Simulation summary

Task: estimate the ωB97M-V//ωB97X-D3(BJ) result for gaseous Nb(NtBu)Br (name: bromo(tert-butylimido)niobium).
Answer: Nb 4d weight in the excess-electron MO of the relaxed anion 67 %, Nb 5s weight in the excess-electron MO of the relaxed anion 26 % and root-mean-square (RMS) radius of the orbital occupied by the extra electron in the geometry-optimized anion 1.7 Å

Q: What does ωB97M-V//ωB97X-D3(BJ) give for gaseous NbO(OMe) (name: methoxooxoniobium) (remark: a ground state's spin is unsure)?
A: The Nb 4d weight in the excess-electron MO of the relaxed anion is 51 %, the Nb 5s weight in the excess-electron MO of the relaxed anion is 29 %, the O 2p weight in the excess-electron MO of the relaxed anion is 6 %, the proportion of the added electron's orbital lying outside the occupied shells of the free atoms at the optimized anion geometry is 14 % and the root-mean-square (RMS) radius of the orbital occupied by the extra electron in the geometry-optimized anion is 1.9 Å.

Q: What does ωB97M-V//ωB97X-D3(BJ) give for gaseous NbOF2 (name: difluorooxoniobium)?
A: The Nb 4d weight in the excess-electron MO of the relaxed anion is 57 %, the Nb 5s weight in the excess-electron MO of the relaxed anion is 38 % and the root-mean-square (RMS) radius of the orbital occupied by the extra electron in the geometry-optimized anion is 1.8 Å.

Q: What does ωB97M-V//ωB97X-D3(BJ) give for gaseous NbF5 (name: niobium pentafluoride)?
A: The Nb 4d weight in the excess-electron MO of the relaxed anion is 68 %, the F 2p weight in the excess-electron MO of the relaxed anion is 22 %, the proportion of the added electron's orbital lying outside the occupied shells of the free atoms at the optimized anion geometry is 10 % and the root-mean-square (RMS) radius of the orbital occupied by the extra electron in the geometry-optimized anion is 1.3 Å.

Q: What does ωB97M-V//ωB97X-D3(BJ) give for gaseous NbFCl4 (name: tetrachlorofluoroniobium)?
A: The Nb 4d weight in the excess-electron MO of the relaxed anion is 66 %, the Cl 3p weight in the excess-electron MO of the relaxed anion is 28 %, the proportion of the added electron's orbital lying outside the occupied shells of the free atoms at the optimized anion geometry is 7 % and the root-mean-square (RMS) radius of the orbital occupied by the extra electron in the geometry-optimized anion is 1.7 Å.

Q: What does ωB97M-V//ωB97X-D3(BJ) give for gaseous Nb(NtBu)H2 (name: (tert-butylimido)dihydridoniobium)?
A: The Nb 4d weight in the excess-electron MO of the relaxed anion is 99 % and the root-mean-square (RMS) radius of the orbital occupied by the extra electron in the geometry-optimized anion is 1.3 Å.

Task: estimate the ωB97M-V//ωB97X-D3(BJ) result for gaseous NbI4 (name: niobium tetraiodide).
Answer: Nb 4d weight in the excess-electron MO of the relaxed anion 68 %, I 5p weight in the excess-electron MO of the relaxed anion 28 % and root-mean-square (RMS) radius of the orbital occupied by the extra electron in the geometry-optimized anion 1.9 Å

Q: What does ωB97M-V//ωB97X-D3(BJ) give for gaseous Nb(NtBu)H3 (name: (tert-butylimido)trihydridoniobium)?
A: The Nb 4d weight in the excess-electron MO of the relaxed anion is 84 %, the H 1s weight in the excess-electron MO of the relaxed anion is 7 %, the proportion of the added electron's orbital lying outside the occupied shells of the free atoms at the optimized anion geometry is 4 % and the root-mean-square (RMS) radius of the orbital occupied by the extra electron in the geometry-optimized anion is 1.5 Å.